Calculated properties

Formula & System & Method & Remark & Result \\
\hline
AlN(0001) slab with three F adatoms per four first-layer Al atoms & surface Al atom (bonded to 3 N and F; 1.8 Å below the adsorbate-free surface's top heavy atom; Al-N 1.86 to 1.93 Å, Al-F 1.90 Å) beside intact adsorbed AlCl3, adsorbate coverage of 1.00 per nm² & PBEsol ΔSCF on r2SCAN+rVV10 geometries & its lab check passed, but had no case like this; the slab has an unscreened polarization field; partly dissociated, with a bond stretched by over 18%; the slab's own field lowers the top's lines by roughly 0.55 eV against the substrate's; at best metastable, as a reacted form is lower; a bond of the surface opens & binding energy offset of the aluminum 2p3/2 photoemission peak from the substrate's own peak 0.79 eV \\
bare amorphous Al2O3 & surface Al atom (bonded to 3 O, and to C of the adsorbate; 0.1 Å below the adsorbate-free surface's top heavy atom) beside reacted ZnEt2 (split into C2H5Zn (on O) and C2H5 (on Al)), coverage 0.90 per nm² & r2SCAN ΔSCF on r2SCAN+rVV10 geometries & its lab check passed, but had no case like this; one small patch, and a learned potential made the glass; other products may be lower & binding energy offset of the aluminum 2p3/2 photoemission peak from the substrate's own peak -0.93 eV; initial-state contribution to the Al 2p3/2 core-level shift relative to the substrate peak -0.97 eV; Al 2p3/2 final-state shift vs. the substrate line 0.04 eV \\